Computed values

Formula	Space group	Functional	Result
AgCu2SiF8	P-1, No. 2	r2SCAN+U	4d orbital population per Ag atom (occupied states) 9.9; barycentre of the filled part of the Ag 4d band referenced to the valence band edge Ev -2.37 eV; 3d orbital population per Cu atom (occupied states) 9.5; barycentre of the filled part of the Cu 3d band referenced to the valence band edge Ev -2.92 eV; 3p orbital population per Si atom (occupied states) 0.6; barycentre of the filled part of the Si 3p band referenced to the valence band edge Ev -8.50 eV
CoIn(BO3)2	R-3, No. 148	r2SCAN+U	2p orbital population per B atom (occupied states) 1.0; barycentre of the filled part of the B 2p band referenced to the valence band edge Ev -4.91 eV; 2p orbital population per O atom (occupied states) 4.9; barycentre of the filled part of the O 2p band referenced to the valence band edge Ev -3.33 eV
SrLa3Cu4O10	Pm, No. 6	r2SCAN	5d orbital population per La atom (occupied states) 1.2; normalized first moment of the occupied La 5d projected density of states about EF -3.73 eV; 4f orbital population per La atom (occupied states) 0.2; normalized first moment of the occupied La 4f projected density of states about EF -2.69 eV; 3d orbital population per Cu atom (occupied states) 9.2; normalized first moment of the occupied Cu 3d projected density of states about EF -2.98 eV
Ba3Fe2MoO9	P-3m1, No. 164	r2SCAN+U	2p orbital population per O atom (occupied states) 5.1; barycentre of the filled part of the O 2p band referenced to the valence band edge Ev -2.01 eV
Y2Co3Ru3B4	P2/m, No. 10	r2SCAN	4d orbital population per Y atom (occupied states) 2.1; normalized first moment of the occupied Y 4d projected density of states about EF -2.58 eV; 3d orbital population per Co atom (occupied states) 7.8; normalized first moment of the occupied Co 3d projected density of states about EF -2.10 eV; 4d orbital population per Ru atom (occupied states) 7.3; normalized first moment of the occupied Ru 4d projected density of states about EF -2.76 eV
Rh2SnSi	P2_1/c, No. 14	r2SCAN	4d orbital population per Rh atom (occupied states) 8.4; normalized first moment of the occupied Rh 4d projected density of states about EF -2.77 eV; 5s orbital population per Sn atom (occupied states) 1.4; normalized first moment of the occupied Sn 5s projected density of states about EF -7.58 eV; 5p orbital population per Sn atom (occupied states) 2.4; normalized first moment of the occupied Sn 5p projected density of states about EF -3.47 eV
Sr2LaSbO6	P2_1/c, No. 14	r2SCAN	5p orbital population per Sb atom (occupied states) 1.1; barycentre of the filled part of the Sb 5p band referenced to the valence band edge Ev -3.72 eV; 2p orbital population per O atom (occupied states) 5.1; barycentre of the filled part of the O 2p band referenced to the valence band edge Ev -1.49 eV
Cs2KYbBr6	Fm-3m, No. 225	r2SCAN+rVV10	5p orbital population per Cs atom (occupied states) 6.0; barycentre of the filled part of the Cs 5p band referenced to the valence band edge Ev -6.73 eV; 3p orbital population per K atom (occupied states) 6.0; barycentre of the filled part of the K 3p band referenced to the valence band edge Ev -11.49 eV; 5d orbital population per Yb atom (occupied states) 2.0; 4f orbital population per Yb atom (occupied states) 13.2
K3Ce3MgS8	R-3m, No. 166	r2SCAN+rVV10	3p orbital population per K atom (occupied states) 6.0; normalized first moment of the occupied K 3p projected density of states about EF -13.75 eV; 5d orbital population per Ce atom (occupied states) 2.0; 4f orbital population per Ce atom (occupied states) 1.0; normalized first moment of the occupied Ce 4f projected density of states about EF -1.22 eV; 3p orbital population per S atom (occupied states) 4.8
ScMgRh4Ga2	P4/mmm, No. 123	r2SCAN	3d orbital population per Sc atom (occupied states) 1.8; normalized first moment of the occupied Sc 3d projected density of states about EF -2.75 eV; 4d orbital population per Rh atom (occupied states) 8.5; normalized first moment of the occupied Rh 4d projected density of states about EF -2.49 eV; 4s orbital population per Ga atom (occupied states) 1.2; normalized first moment of the occupied Ga 4s projected density of states about EF -7.19 eV
C14H26Cl4Hg2N2O4P2S2	P-1	r2SCAN+rVV10	2p orbital population per C atom (occupied states) 3.0; barycentre of the filled part of the C 2p band referenced to the valence band edge Ev -5.37 eV; 3p orbital population per P atom (occupied states) 1.4; barycentre of the filled part of the P 3p band referenced to the valence band edge Ev -6.94 eV; 2p orbital population per O atom (occupied states) 4.6; barycentre of the filled part of the O 2p band referenced to the valence band edge Ev -5.38 eV
KMgH2F	P4/mmm, No. 123	r2SCAN	3p orbital population per K atom (occupied states) 6.0; barycentre of the filled part of the K 3p band referenced to the valence band edge Ev -12.89 eV; 1s orbital population per H atom (occupied states) 1.6; barycentre of the filled part of the H 1s band referenced to the valence band edge Ev -1.87 eV; 2p orbital population per F atom (occupied states) 5.8; barycentre of the filled part of the F 2p band referenced to the valence band edge Ev -5.03 eV